r2SCAN run on amorphous InGaZnO4 (cooled at 270 K/ps), Zn atom (bonded to 4 O at 1.91 to 2.12 Å), defect-free, quenched sample 4 (remark: such values missed their lab check; a learned potential made the glass) finished: ⁶⁷Zn quadrupole coupling constant (C_Q) = 20.8 MHz, electric field gradient asymmetry parameter = 0.14